Simulation summary

Formula; Symmetry; System; Theory; Net magnetic moment [μB per atom]; observed
L10 IrMn; -; -; DFT (PBE); 0.0; -
Ni₂PdCo₂; R3̄m; biaxially strained by +1% in the (0001) plane; DFT (PBEsol); 1.0; -
DyBi2O4I; P4/mmm; -; rSCAN; 0.6; -
Co; Fm-3m; -; PW91; 1.7; saturation moment per atom 1.7 μB (fcc, approximate value)
MnSnS2; C2/m; -; DFT (LDA); 0.0; -
CrAgS₂; R3m; -; DFT (LDA); 0.7; -
NiH₂O₂; -; 2D sheet; hybrid DFT (HSE06); 0.4; -
D03 GaFe₃; Fm3̄m; -; PW91; 1.5; -
ZrMn6Sn6; P6/mmm; -; optB88-vdW; 1.0; -
CoSr₃Si₂O₈; C2/c; -; DFT (r2SCAN); 0.2; -
BiPbNi₂; Amm2; -; DFT (PBE); 0.0; -
Mn₂BiNa₃O₆; Fddd; -; DFT (r2SCAN); 0.0; -